Computed values

| formula | symmetry | case | method | remark | result |
|---|---|---|---|---|---|
| NaCuZr2F11 | P-1 | - | GGA-PBEsol | - | largest spin moment on one atom 0.749 μB |
| Sr₂CoCuP₂ | P-6m2, no. 187 | - | HSE | doubtful: the run may have ended in a false, metastable or unconverged electronic or spin state | net magnetic moment 0.31 μB/atom |
| CaAg₂Sn(100) surface | Pmmn, no. 59 | 12.2 Å film | HSE | - | density of states within about 0.2 eV of the Fermi level 0.167 states/eV per atom |
| tricalcium tellurate (Ca₃TeO₆) | P2₁/c, no. 14 | phosphorus-for-oxygen substitution (PO) (site 2 of 3), 1 in 24 | HSE | - | substitution energy 6.63 eV |
| CaMg2PBi | P3m1 | - | optPBE-vdW | - | hole mass (harmonic mean over directions) 0.219 m_e |
| Au₆AgIn₃ | P2₁/m, no. 11 | - | GGA-PBEsol | - | lattice constant a 8.397 Å; lattice constant b 4.630 Å; lattice constant c 10.35 Å; density 13.88 g/cm³; mean distance to the nearest neighbour 2.785 Å; β of the conventional cell 103.6 ° |
| Co₃Si₂ | P-6m2, no. 187 | neutral cobalt vacancy (VCo) (next to 5 Co and 6 Si), 30-atom cell | r²SCAN | doubtful: the cells may differ in a second way, such as a distortion that only some of them made, so their differences needn't come from the stated change | density of states within about 0.4 eV of the Fermi level 0.616 states/eV per atom; spin polarisation near the Fermi level -29.25 %; net spin moment of the cell 15.9 μB; largest spin moment on one atom 1.927 μB |
| NdCu2In | Fm-3m | - | HSE | - | density of states within about 0.2 eV of the Fermi level 0.262 states/eV per atom; spin polarisation near the Fermi level -8.75 %; largest spin moment on one atom 2.997 μB |